First-principles data

When Pb3S4Sn [Pm-3m, no. 221] is calculated with SevenNet-l3i5 (machine-learned potential) (remark: doubtful: the cell and its end members may not have kept one structure), the energy of mixing from PbS and SnS in the Fm-3m structure is 3.699 meV/atom. We ran r2SCAN+D3(BJ) on Cd on the Au site (Cd_Au) (5-fold site) in Al2Au2Th [Cmme, no. 67] (1 of 12 replaced) and found that its substitution energy is 1.67 eV. We ran LDA on the (100) face of GeSiW [I4mm, no. 107] (film thickness 6.6 Å) and found that its density of states within about 0.2 eV of the Fermi level is 0.760 states/eV per atom. We ran PBEsol on HfNbZr2Ti2N6 [Amm2] and found that its formation energy is -1.81 eV/atom. We ran r2SCAN on AlB3N2As2 [Imm2] and found that its formation energy is -0.12 eV/atom. We ran rSCAN on MoN3W2 [R32, no. 155] and found that its density of states within about 0.4 eV of the Fermi level is 0.523 states/eV per atom. We ran HSE06 on a neutral S vacancy (V_S) (next to 1 Hf and 2 Zr) in a sheet of HfS6Zr2 (27-atom host supercell) and found that its theoretical widest gap near the Fermi level is 1.947 eV and its theoretical gap between filled and empty levels is 0.237 eV. We ran PBEsol on a neutral Mn-on-Co antisite (Mn_Co) in Co2Mn2N [Cmmm, no. 65] (25-atom host supercell) (remark: doubtful) and found that its mean outward shift of the defect site's first shell of neighbours is -0.037 Å and its largest shift of a host atom is 0.041 Å. When a neutral Sn-on-S antisite (Sn_S) (site 1 of 3) in S6Sn2Ta [P-3m1, no. 164] (36-atom host supercell) is calculated with PBE+D3(BJ), the mean outward shift of the defect site's first shell of neighbours is 0.078 Å and the largest shift of a host atom is 0.177 Å. When the (11-20) face of ordered Hg0.5Zn0.5S [P3m1, no. 156] (film thickness 3.9 Å) is calculated with PBEsol, the ionization potential is 6.08 eV. When the (110) surface of CdO [F-43m] (5.4 Å film) is calculated with HSE06, the ionization potential is 6.37 eV. When K [Im-3m] is calculated with r2SCAN, the density of states within about 0.2 eV of the Fermi level is 0.671 states/eV per atom and the mean Fermi velocity is 9.057 10⁵ m/s.